Computed values

MgAs2, (001) thin film, ≈8-Å-thick layer
functional: HISS
IP: 5.03 eV

LiO2Cl, Br substituting for Cl in a sheet, substitution level 1/8
functional: DFT (LDA)
remark: doubtful
IP: 4.67 eV

SrTe (P63/mmc, #194), (11-20) surface, d_slab = 11.5 Å
functional: sX-LDA
IP: 4.98 eV

KNO2 (P21/c, #14), (010) surface, d_slab = 14.3 Å
functional: DFT (r2SCAN)
IP: 5.30 eV

AgCaAsO4 (I-4, #82), (100) surface, d_slab = 5.6 Å
functional: DFT-PBEsol
IP: 6.43 eV

SnAgBaNaSe4 (I-4, #82), (100) surface, d_slab = 11.1 Å
functional: r2SCAN+SOC
IP: 5.77 eV

IrCaO4 (P21/c, #14), (010) surface, d_slab = 7.7 Å
functional: DFT (r2SCAN)
IP: 5.21 eV

K2GeF6 (Fm-3m, #225), (110) surface, d_slab = 5.8 Å
functional: r2SCAN+D3(BJ)
IP: 9.06 eV

ordered In0.2Al0.8P (I-4, #82), (100) surface, d_slab = 8.8 Å
functional: DFT-PBEsol
IP: 5.57 eV

In2TeS4 (I4/m), (100) surface, 14.5 Å film
functional: PBEsol+D3(BJ)
IP: 6.04 eV

CdSiPAs (Cc), (010) surface, 4.1 Å film
functional: HISS
IP: 6.15 eV

NbSe2Br2 (C2/m, #12), freestanding sheet, 2 ML
functional: rVV10
IP: 5.29 eV

Cu2O (P43212, #96), (101) surface, d_slab = 10.5 Å
functional: BEEF-vdW
remark: doubtful: the cells may differ in a second way, such as a distortion that only some of them made, so their differences needn't come from the stated change
IP: 5.23 eV
experiment: Cu2O (Pn-3m): ionisation energy = 5.4 eV

PdSe6I2, freestanding sheet
functional: rVV10
IP: 5.61 eV

ordered In0.8Ga0.2P0.8As0.2 (I-4m2, #119), (100) surface, d_slab = 6.2 Å
functional: HISS+SOC
IP: 5.62 eV

Ga5AlP4As2 (Cm), (010) surface, 17.5 Å film
functional: DFT-PBEsol
IP: 5.23 eV